Computed values

Crystal, Space group, System, Theory, Remark, Mean electron mass [electron masses]
ordered KTa0.5Nb0.5O3, P4/mmm, shear strain of +4.5% between the [110] and [001] directions, DFT-PBEsol, doubtful, 0.40